Simulation summary

Crystal; Space group; Functional; Volume [Å³/atom]
cobalt diphosphide; #14; r2SCAN meta-GGA; 12.9
YTi4N5; C2/m; r2SCAN meta-GGA; 10.4
CaFe2Si2; #139; r2SCAN meta-GGA; 15.8
FeCoAl4; #123; r2SCAN meta-GGA; 12.7